[r2SCAN+rVV10] AlN (wurtzite), Zn content 8.33% and Zr content 8.33% of cation sites, (0001) film, εxx = εyy = 0%, single SQS cell (Al40Zn4Zr4N48) (remark: not checked against measurements): static dielectric constant in the c-plane, strain-clamped = 8.84, clamped static relative permittivity along the c axis = 11.69
[DFT (LDA)] wurtzite GaN with O on 12.5% of the anion sites and compensating vacancies on 4.17% of the cation sites, stress-free, Ga46N42O6 cell (remark: not checked against measurements): static dielectric constant in the c-plane, strain-clamped = 9.38, clamped static relative permittivity along the c axis = 10.64
[DFT (LDA)] Ge-doped wurtzite Al0.67Sc0.33N with Ge on 6.25% of cation sites and charge-compensating vacancies on 2.08% of cation sites, unstressed, disorder represented by a single Al28Sc16Ge3N48 quasirandom cell: static dielectric constant in the c-plane, strain-clamped = 10.10, clamped static relative permittivity along the c axis = 14.26
[DFT-r2SCAN] wurtzite GaN with In on 50% of the cation sites, stress-free, one quasi-random Ga24In24N48 cell (remark: not checked against measurements): static dielectric constant in the c-plane, strain-clamped = 11.43, clamped static relative permittivity along the c axis = 12.70
[DFT-r2SCAN] AlN (wurtzite), Mg content 12.5% and Si content 12.5% of cation sites, unstressed, disorder represented by a single Al36Mg6Si6N48 quasirandom cell: static dielectric constant in the c-plane, strain-clamped = 8.08, clamped static relative permittivity along the c axis = 9.40
[r2SCAN+rVV10] wurtzite-type GaN with yttrium substituted on 16.7% of the cation sites, (0001) film, εxx = εyy = 0%, single SQS cell (Ga40Y8N48) (remark: not checked against measurements): static dielectric constant in the c-plane, strain-clamped = 10.64, clamped static relative permittivity along the c axis = 12.55
[DFT-PBEsol] wurtzite-type GaN with yttrium substituted on 16.7% of the cation sites, unstressed, disorder represented by a single Ga40Y8N48 quasirandom cell (remark: not checked against measurements): static dielectric constant in the c-plane, strain-clamped = 11.22, clamped static relative permittivity along the c axis = 13.28
[DFT-r2SCAN] wurtzite-type Al0.83Sc0.17N with gallium substituted on 16.7% of the cation sites, unstressed, disorder represented by a single Al32Sc8Ga8N48 quasirandom cell: static dielectric constant in the c-plane, strain-clamped = 8.96, clamped static relative permittivity along the c axis = 11.05
[r2SCAN+rVV10] wurtzite-type Ga0.75Sc0.25N with yttrium substituted on 2.08% of the cation sites, unstressed, disorder represented by a single Ga35Sc12YN48 quasirandom cell (remark: not checked against measurements): static dielectric constant in the c-plane, strain-clamped = 10.53, clamped static relative permittivity along the c axis = 12.79
[DFT-HSE06] GaN (wurtzite), Zn content 8.33% and Ti content 8.33% of cation sites, unstressed, disorder represented by a single Ga40Zn4Ti4N48 quasirandom cell (remark: not checked against measurements): static dielectric constant in the c-plane, strain-clamped = 10.11, clamped static relative permittivity along the c axis = 11.96
[r2SCAN+rVV10] wurtzite-type AlN with lanthanum substituted on 8.33% of the cation sites, (0001) film, εxx = εyy = -3%, single SQS cell (Al44La4N48) (remark: not checked against measurements): static dielectric constant in the c-plane, strain-clamped = 9.08, clamped static relative permittivity along the c axis = 10.95
[r2SCAN+rVV10] AlN (wurtzite), Sr content 4.17% and Ti content 4.17% of cation sites, unstressed, disorder represented by a single Al44Sr2Ti2N48 quasirandom cell: static dielectric constant in the c-plane, strain-clamped = 8.49, clamped static relative permittivity along the c axis = 10.78